Computed values

formula, space group, case, method, result
PtLa2As2, P63/mmc, biaxially strained by -3% in the (0001) plane, N12, DOS near EF (about ±0.2 eV) 0.352 states/eV per atom; total energy per atom referenced to zero strain 25.14 meV per atom; average of the two in-plane principal stresses (tension taken as positive) -4.937 GPa
WNb11, Immm, uniaxial [010] strain of -0.75%, DFT-PBEsol, computed bandgap 0.00 eV